C-type Y2O3, Hf_{Y}–Ge_{Y} pair, charge -1, spin 1/2, on the Y site with 6 O at a mean 2.28 Å and the Y site with 6 O at a mean 2.28 Å, about C1 symmetry, nucleus: O with 1 Hf at 2.05 Å and 2 Y at 2.26 to 2.27 Å, 3.18 Å from the atom with the most spin / HSE06 hybrid DFT (remark: the sign means little, as η is near 1) / quadrupole coupling eQVzz/h of ¹⁷O 0.97 MHz / field-gradient asymmetry η 0.92
potassium-doped tetragonal Hf0.5Zr0.5O2 (space group P42/nmc) with K on 6.25% of its cation sites and compensating vacancies on 4.69% of its O sites, no applied stress, one SQS realization with cell contents Hf15Zr15K2O61 / r²SCAN+rVV10 (remark: this method missed its lab check; a more distorted form of the stress-free polar phase is lower; the tetragonal cell is distorted, and is tetragonal only on average) / energy relative to the polar Pca21 phase -53.6 meV per formula unit
SiHI2 adsorbed on Si-terminated Mo3Si(110) precovered with 7.4 Br per nm², 1.35 nm² cell / optB88-vdW//rev-vdW-DF2 (remark: the same calculation in rev-vdW-DF2 missed its lab check on clean surfaces; the layer rearranges into a higher form than its reference, and a lower one may exist; an adsorbed state may be short-lived) / formation energy (against HI(g), SiH4(g) and H2(g)) -0.92 eV / change in adsorption energy from the clean surface (positive if weaker) 2.40 eV
O vacancy near the SiO2/Si(001) interface (model 3), at a depth of 5.6 Å in amorphous SiO2 from interface 1, 2-fold coordinated by Si / HISS (remark: one site in one model; shallow levels aren't counted; includes a wider rearrangement of the stack) / stable charge with the Fermi level at the VBM of Si 2 e / stable charge with the Fermi level at the CBM of Si 0.00 e
amorphous mixed oxide of indium, gallium and zinc in the atomic proportions 3:1:1, In atom (bonded to 6 O at 2.10 to 2.28 Å), quenched sample no. 5, free of defects / LAK on r²SCAN geometries (remark: such values missed their lab check, which had only other elements; a learned potential made the glass) / quadrupole coupling C_Q of ¹¹⁵In 156 MHz
bixbyite In2O3, F_{i}–Mg_{In} pair, charge -1, spin 1/2, on the In site with 6 O at a mean 2.18 Å, about C1 symmetry, nucleus: In with 6 O at 2.12 to 2.25 Å, 3.52 Å from the atom with the most spin / HSE06 hybrid DFT (remark: a lower, rearranged state exists; the isotropic part lacks core polarization) / principal ¹¹⁵In hyperfine value (smallest in size) -13.4 MHz / principal ¹¹⁵In hyperfine value (middle in size) -14.3 MHz / principal ¹¹⁵In hyperfine value (largest in size) -15.0 MHz
free-standing (111) slab of polar orthorhombic (Pca21) Hf0.5Zr0.5O2 with 6 cation layers, polar axis c, Hf and Zr in alternate planes, with 1 × (OH⁻ added on the positive face and H⁺ added on the negative face), doped with 1 La for Hf and 1 interstitial H per 45 Å² cell, dopants in the outermost cation layer at the polarization's negative face / r²SCAN+rVV10 (remark: not checked against measurements) / mean effective coordination number of La 6.6 / mean bond length of La 2.451 Å / mean Bader charge of La 2.20 e / shortest distance from La to H 4.31 Å / mean change in the bond vectors far from the dopants 0.00 Å
Hf(NH3)I2(ads) → Hf(NH3)I(ads) + I(ads) on HfN(100) with mixed Hf/N termination / harmonic transition-state theory on optB88-vdW//rev-vdW-DF2 (remark: the same calculation in rev-vdW-DF2 missed its lab check on barriers; a lower minimum than the products' lies just after the saddle) / log10 of the backward rate constant in s⁻¹ (300 °C, per site at unit coverages) 12.3
product complex (PC) for the ligand exchange MoO(CH3)2Cl2(g) + Al(CH3)3(g) → MoO(CH3)3Cl(g) + Al(CH3)2Cl(g), singlet state / PBE0-D3(BJ)//ωB97X-D3(BJ) (ωB97X-V for some structures) (remark: not checked against measurements) / enthalpy at 298 K relative to the separated reactants -137.7 kJ/mol
fluorine transfer from adsorbed CH3F to the Si-terminated HfSi(210) surface (b < c < a setting) to form adsorbed CH3 / harmonic transition-state theory on r²SCAN+rVV10//rev-vdW-DF2 (remark: the same calculation in rev-vdW-DF2 missed its lab check on barriers; a structure isn't fully relaxed) / log10 of the forward rate constant in s⁻¹ (200 °C) 8.4 / log10 of the forward rate constant in s⁻¹ (300 °C) 9.3 / log10 of the forward rate constant in s⁻¹ (400 °C) 10.0 / log10 of the backward rate constant in s⁻¹ (300 °C, per site at unit coverages) -6.3 / log10 of the reaction probability per collision from the gas (300 °C) -0.2
luzonite Ga0.75Al0.25As (P-43m), point defect Ag_{i}, chemically ordered alloy, growth conditions giving the lowest formation energy, Δμ(Ag) = 0 eV with respect to elemental Ag / r²SCAN with HSE06 band edges (remark: a lower state may be missing; not checked against measurements) / formation energy with Fermi level at valence band top (charge +1) 1.30 eV / formation energy with Fermi level in mid gap 2.14 eV
free-standing (001) slab of polar orthorhombic (Pca21) ZrO2 with 6 cation layers, hafnium substituted for zirconium in the surface cation layer on the positive polar side, 1 per 53 Å² (1×2) cell, each cell with 2 OH⁻ added on the positive side and 2 H⁺ on the negative, polar axis along c / r²SCAN on r²SCAN+rVV10 geometries (remark: not checked against measurements; sensitive to the arrangement of H) / change on doping in the vacuum-level step (polarization's positive face minus polarization's negative face) 0.06 eV